Calculated properties

Within PBEsol on r²SCAN+rVV10 geometries, a free-standing (101) film of 8 cation layers cut from polar orthorhombic (Pca21) HfO2 (polar axis c, with 3 × (O replaced by NH) on each face per 36 Å² cell) (remark: not checked against measurements) is found to have a bulk energy of the parent phase with respect to monoclinic P21/c bulk of 60.0 meV per cation.